Computed values

hydroxylated wurtzite ZnO(0001), with 5.6 bridging OH per nm², surface O atom (bonded to Zn, and to Ta of the adsorbate; 0.6 Å above the adsorbate-free surface's top heavy atom) beside the adsorbed product of the step O-H* + Ta(NMe2)5 → O-Ta(NMe2)4* + HNMe2, coverage 0.92 per nm²; r2SCAN ΔSCF on r2SCAN+rVV10 geometries (remark: its lab check passed, but had no case like this; the slab has an unscreened polarization field; the product may have lower forms); O 1s XPS shift due to final-state effects, measured from the substrate's own peak -0.10 eV